* MgBi2O6 (P42/mnm): SevenNet-l3i5 (machine-learned potential) formation enthalpy -1.24 eV per atom
* HfNbCN (R3m), neutral Hf vacancy, 28-atom cell, from the pure elements: PET-OMat-S (machine-learned potential) E_f 4.05 eV
* Ta2HfSi6 (C222), (001) surface, 19.9 Å film: MACE-MPA-0 (machine-learned potential) surface formation energy 1.95 J m⁻²
* rock-salt scandium nitride (Fm-3m), (001) slab, 15.8 Å thick: r²SCAN+D3(BJ)-ATM electron affinity χ 3.37 eV